First-principles data

crystal  symmetry  case  method  remark  result
tetragonal FePt(001) deposited on cubic KMgF₃(100)  -  -  r2SCAN+rVV10  -  shortest interatomic distance across the interface 2.35 Å; interface dipole potential 1.91 eV
β-Al1.25In0.25Ga0.5O3/β-Ga1.5Al0.5O3 heterojunction, (010) orientation, at the in-plane lattice constant of β-Ga1.5Al0.5O3  -  -  a dielectric-dependent hybrid+SOC  -  conduction band offset Ec(β-Ga1.5Al0.5O3) − Ec(β-Al1.25In0.25Ga0.5O3) -0.252 eV; calculated energy gap of β-Al₁.₂₅In₀.₂₅Ga₀.₅O₃ 6.02 eV; calculated energy gap of β-Ga1.5Al0.5O3 5.58 eV
phosphorene/Bi₂Te₃ vdW heterojunction  -  -  r2SCAN+rVV10 with HSE06 band edges  this method failed a lab check: barrier for holes  valence band offset Ev(Bi₂Te₃) − Ev(phosphorene) -0.242 eV
Al(111) bonded to Al₂O₃(100) (β-gallia type)  -  -  r2SCAN+rVV10  -  interfacial spacing d 2.84 Å
face-centered cubic Al(110) deposited on M'-type GdTaO₄(001), lattice match 2  -  -  r2SCAN+rVV10  -  shortest interatomic distance across the interface 1.83 Å; interface dipole potential 0.484 eV
La₂MgNi₁₆  R3m  (10-11) surface plane  DFT-r2SCAN  -  surface formation energy 1.75 J/m2
orthorhombic CuTe(001) on an α-GaGeTe(0001) substrate  -  -  r2SCAN+rVV10 with HSE06 band edges  this method failed a lab check: a barrier's change between two metals on one substrate  n-type Schottky barrier 0.909 eV; p-type Schottky barrier -0.105 eV
K₃AlO₃  C2/m  -  DD-RSH-CAM  -  calculated energy band gap 7.01 eV